Simulation summary

r2SCAN+rVV10//rev-vdW-DF2 gives the reaction CH3* → CH2* + H* on Ru/Si-terminated CsCl-type RuSi(110) precovered with 8.2 CH3 per nm² (supercell area of 0.97 nm²) (remark: not checked against measurements; the surface itself rearranges; the layer rearranges into a higher form than its reference, and a lower one may exist) a reaction energy (each species adsorbed separately) of -0.02 eV.
RPBE//rev-vdW-DF2 predicts that the reaction ZrCp2Cl2* + SiH3* → ZrCp2Cl* + SiH3Cl* on Si-terminated ZrSi2(021) (axes c < a < b) (remark: this method puts whole depositions too far uphill) has a reaction energy (each species adsorbed separately) of 0.75 eV.
RPBE//r2SCAN+rVV10 gives the etch step *Ti + *I → TiI(g) (the Ti is an adatom, and takes I from the terrace) on I-covered Ti(0001) (0.8 I atoms per nm² on the terrace) (1.19 nm² supercell) (remark: not checked against measurements; its electronic state is in doubt; r2SCAN+rVV10's magnetism here may be an artefact) a reaction energy (to the adsorbed products, before desorption) of -0.09 eV.
r2SCAN on r2SCAN+rVV10 geometries predicts that the reaction Si-OH + H2S → Si-SH + H2O of one molecule with one Si-OH bond in non-crystalline SiO2 with 1 mol of OH per 6 mol of Si (simulation cell Si36O75H6) (for a representative 1.61 Å bond between the Si under attack (bound to 4 O) and the leaving-group O (bound to 1 H and 1 Si, bond angle 120°)) (remark: the same calculation in r2SCAN+rVV10 missed its lab check on reaction energies; the glass is a bond-switching model) has a reaction energy (from the free gas and the empty glass, with the by-product removed to the gas, negative if favourable) of 0.81 eV.
optB88-vdW//rev-vdW-DF2 predicts that the reaction Zn(C2H5)2* + WOF4* → Zn(C2H5)2F* + WOF3* on W(110) (remark: this method puts whole depositions too far uphill; an adsorbate has partly split) has a reaction energy (each species adsorbed separately) of -0.58 eV.
rev-vdW-DF2 predicts that Si3H8* dissociation into SiH3SiHSiH3* and H* on Si-terminated Mo3Si(110) with 14.8 preadsorbed F atoms per nm² (supercell area of 1.35 nm²) (remark: not checked against measurements; the surface itself rearranges; the layer rearranges into a lower form than its reference; it may split as it lands; may include a further rebuilding of the surface) has a reaction energy (each species adsorbed separately) of 0.10 eV.
RPBE//r2SCAN+rVV10 predicts that the etch step *Ni + *Cl → NiCl(g) (the Ni is an adatom, and takes Cl from the terrace) on Ni(111) with 1.2 Cl per nm² on its terrace (0.83 nm² cell) (remark: not checked against measurements; the open-shell product is less sure) has a reaction energy (to the separated products) of 2.33 eV, a desorption energy of the gaseous product of 2.31 eV and a desorption energy of the gaseous product (from its lowest adsorbed form found) of 2.51 eV.
r2SCAN+rVV10//rev-vdW-DF2 predicts that adsorbed CH3N(CH2)CH2 splitting into adsorbed CH3NCH2 and CH2 on θ-CuAl2(101) (Al/Cu-terminated) (remark: not checked against measurements) has a reaction energy (each species adsorbed separately) of -0.47 eV.
r2SCAN+rVV10//rev-vdW-DF2 gives the reaction Zr(CH3O)(MeCp)(CH3)* → Zr(MeCp)(CH3)* + CH3O* on Al-terminated D023-ZrAl3(110) (remark: this method puts whole depositions too far uphill) a reaction energy (each species adsorbed separately) of -0.28 eV.
r2SCAN on r2SCAN+rVV10 geometries predicts that the reaction Hf-O + H2S → Hf-SH + H-O of one molecule with one Hf-O bond in HfO2 in non-crystalline form (one bond chosen as representative, 2.48 Å long, coordination 7 O at the attacked Hf and 3 Hf at the leaving O, angles to the bond at that O 96° and 138°) (remark: the same calculation in r2SCAN+rVV10 missed its lab check on reaction energies; a learned potential made the glass; other bonds change too; the search is unsure in glasses with a metal; the molecule falls apart with no barrier; the attacked bond doesn't fully break; includes a lasting rearrangement of the glass) has a reaction energy (from the free gas and the empty glass, negative if favourable) of 2.67 eV.
HSE06-D3(BJ)//r2SCAN+rVV10 with a CCSD(T) cluster correction predicts that the etch step (*NH)SiF2(CH3) + HF(g) + NH3(g) → *NH2 + NH3(g) + SiF3(CH3)(g) (HF breaking the last Si-N back bond, with NH3 as the proton's relay) on α-cristobalite SiO2(101) slab terminated by 4.9 single Si–OH groups per nm² of surface (cell area 1.63 nm²) (remark: not checked against measurements) has a reaction energy (from the separated reactants to the separated products) of -0.43 eV and a reaction energy (from the separated reactants to the adsorbed products, before desorption) of -1.20 eV.
rev-vdW-DF2 predicts that the reaction ScCp2Cl* → Sc(cyclo[CCHCHCHCH])CpCl* + H* on Sc/Si-terminated ScSi(010) (axes c < a < b) (remark: this method puts whole depositions too far uphill) has a reaction energy (each species adsorbed separately) of -0.56 eV.